Q: What does PBEsol give for La$_{2}$Ni$_{2}$Sn (P4/mbm)?
A: The formation energy is -0.5 eV/atom.